extra aluminum atom in a bond-switched, ordinary-density glassy SiO2 model, charge +3, Fermi level at mid-gap, mean over cells' lowest sites; DD-PBE0 on r²SCAN geometries (remark: not checked against measurements; the glass is a bond-switching model); solution energy relative to a free aluminum atom: -1.20 eV
wurtzite Al0.67Sc0.33N with Ca on 4.17% of the cation sites and O on 4.17% of the anion sites, stress-free, one quasi-random Al30Sc16Ca2N46O2 cell, single domain; r2SCAN meta-GGA (remark: not checked against measurements); piezoelectric tensor component e33: 2.78 C/m2; piezoelectric tensor component e31: -0.77 C/m2; piezoelectric tensor component e15: -0.23 C/m2; thin-film piezoelectric stress constant e31,f (clamped): -2.70 C/m2
GaP, F in an interstitial position, charge -1, no free-carrier scattering, 1e20 defects/cm³; r²SCAN + T-matrix and Boltzmann transport (remark: this method missed its lab check on dopants that give free carriers; the defect's scattering is probably a little low); thermal conductivity (lattice part, 200 K): 69.1 W/(m·K); thermal conductivity (lattice part, 400 K): 36.6 W/(m·K); thermal conductivity (lattice part, 600 K): 25.5 W/(m·K)
formation of [InBr(H2O)5]²⁺ from [In(H2O)6]³⁺ and Br⁻ in aqueous solution with release of H2O; ωB97M-V/SMD//B3LYP-D4 with 12 explicit outer waters plus a DLPNO-CCSD(T) correction found without them (remark: the same calculation in ωB97M-V/SMD missed its lab check; the method's mean absolute error on like measurements is 2.3 log units); log₁₀ K_bind (25 °C): 4.3
*SiH3Br → *SiH3 + *Br on Mo5Si3(110) (Si-terminated); RPBE//rev-vdW-DF2 (remark: the barrier may be too low, as DFT didn't follow the whole path; it probably has a faster way to split); forward barrier E_a,fwd, referenced to the adsorbed reactant: 0.67 eV; E_TS − E(gas-phase reactant): 0.11 eV
SiO2 on (001) silicon (model 2), Si atom (bonded to 1 H at 1.49 Å, 1 O at 1.63 Å and 2 Si at 2.29 to 2.32 Å; bonded to the added H; 2.3 Å into the Si from the interface) at an O vacancy with added H (charge 0; spin moment 1 μB; 1.1 Å into the Si from the interface) in a stack; HSE06 hybrid DFT (remark: one small model of the interface; the passivant doesn't stay bonded at the defect); silicon partial atomic charge (IAO scheme, ground state): 0.61 e
amorphous In-Ga-Zn oxide (In:Ga:Zn = 2:3:1), Zn atom (bonded to 4 O; 3.61 Å from the defect) at an O vacancy (charge 0; the missing O was bonded to 1 In and 2 Ga; nearest metals In at 1.4 Å, Ga at 2.0 Å, Ga at 2.5 Å, Zn at 3.5 Å and Ga at 3.5 Å); r2SCAN meta-GGA (remark: such values missed their lab check; a learned potential made the glass); ⁶⁷Zn C_Q: -22.9 MHz; η_Q: 0.44
wurtzite Al0.67Sc0.33N with Y on 16.7% of the cation sites, (0001) film at -2% biaxial strain, one quasi-random Al24Sc16Y8N48 cell; GGA-PBEsol (remark: not checked against measurements); ε_11^S (static, ⊥ c): 11.07; c-axis static dielectric constant, strain-clamped: 15.01